crystal, symmetry, theory, result
YZn10Ga2, Fmmm, r2SCAN, electric field gradient (EFG) Vzz at yttrium nuclei -1.77 ×10²¹ V/m²; (Vxx − Vyy)/Vzz at the Y site 0.07; electric field gradient (EFG) Vzz at gallium nuclei -3.00 ×10²¹ V/m²; (Vxx − Vyy)/Vzz at the Ga site 0.51; modulus of the gallium nuclear quadrupole coupling e²Qq/h 12.4 MHz; highest Ga NQR frequency 6.46 MHz
monoclinic Ca5Al2Si3O14, C2/c, r²SCAN shifted to the HSE06 gap, n(0) 1.77; ε_inf 3.13; RI at 589 nm 1.79; static electronic birefringence 0.016; birefringence Δn at 589 nm 0.016; reciprocal dispersive power 67
monoclinic TlNi3O6, C2/m, r²SCAN+U shifted to the HSE06 gap, refractive index at 589 nm nearly normal to the ab plane 3.12; RI at 589 nm (along b) 3.79; index of refraction at 6° to the a-axis for a wavelength of 589 nm 3.86
tetragonal ThCl4, I4_1/a, r²SCAN + spin-orbit coupling, valence-band spin splitting Δv 0.00 meV; α (VB spin splitting) 0.00 eV Å; SOC-induced conduction-band spin splitting 0.00 meV; k-linear conduction-band spin-splitting coefficient 0.00 eV Å
monoclinic SrTa2S6, C2/m, r²SCAN+rVV10, Bader partial charge averaged over Sr sites 1.59 e; Bader partial charge averaged over Ta sites 2.21 e; Bader partial charge averaged over S sites -1.00 e
TiPtZn2, F-43m, r2SCAN, bare Drude plasma energy 2.24 eV; lowest plasmon energy ħω_pl 14.43 eV; −Re(ε)/Im(ε) at a wavelength of 633 nm 0.06; αs (opaque sample) 45 %; visible light transmittance of a 10 nm film 26 %; interband ε2 averaged over 800–2500 nm 23
tetragonal La2AsTe, P4/mmm, r²SCAN+rVV10, plasma frequency ωp 3.93 eV; Fermi velocity vF (rms) 7.01 ×10⁵ m/s; product of resistivity and mean free path 22.7 ×10⁻¹⁶ Ω m²; plasma frequency along the direction where it is lowest 3.92 eV; Drude plasma energy (maximum over directions) 3.97 eV; ρλ product along the best axis 22.6 ×10⁻¹⁶ Ω m²
orthorhombic ScNiSn3, Cmmm, r2SCAN, colour parameter L* 79; CIE 1976 a* coordinate 3; b* (CIELAB color) 2; CIELAB chroma C* 4
orthorhombic Ba5In2Ga, Pbam, r2SCAN, average QTAIM atomic volume of Ba 34.9 Å3; average QTAIM atomic volume of In 55.5 Å3; average QTAIM atomic volume of Ga 49.0 Å3
C34H28Cl4Cu2N2O8, P-1, r²SCAN+rVV10, volume 10.7 Å^3/atom
LaNiRh4Sn2, R-3m, r²SCAN + spin-orbit coupling, orbital moment μL of Ni for spins parallel to the c axis 0.048 μB; local orbital moment on Ni for spin quantisation along the a axis 0.059 μB
orthorhombic VCoPt, Cmcm, r2SCAN, DOS at the Fermi level (SOC included) 0.90 per eV per atom; cohesive energy per atom with spin-orbit coupling (SOC) 5.14 eV/atom